Computed values

formula; space group; system; theory; remark; E_surf [J/m^2]
SbAs₂TeSe₂; P3̄m1, trigonal; (0001)-oriented surface; r²SCAN+D4; -; 0.14
In₃₂BP₃₁; P4̄3m, cubic; (110)-oriented surface; r2SCAN; -; 0.69
Mn₂VO₅; Pnma, orthorhombic; (001)-oriented surface; r²SCAN+rVV10; -; 0.90
YCu₂Ga₃; P6/mmm, hexagonal; (213̄1)-oriented surface; r²SCAN+rVV10; -; 1.38
Nd₃B₂N₄; Immm, orthorhombic; (110)-oriented surface; r2SCAN; -; 1.21
Cu₂Ta₄O₁₁; C2/c, monoclinic; (111)-oriented surface; r2SCAN; -; 1.18
BaZn(SeO₃)₂; P2₁/c, monoclinic; (121̄)-oriented surface; r²SCAN+rVV10; perhaps lowered by a distortion; 0.56
gamma-TiAl; P4/mmm; (001) surface; r2SCAN; -; 2.33
CoCuSb2; P-3m1; (01-12) surface; r2SCAN; -; 0.84
In₂Ti₅N₃; R3̄m, rhombohedral; (011̄8)-oriented surface; r2SCAN; -; 1.67
Mn₂VGe; Fm3̄m, cubic; (331)-oriented surface; r2SCAN; -; 1.64
Rb₂HgSnTe₄; I4̄2m, tetragonal; (110)-oriented surface; r2SCAN; -; 0.19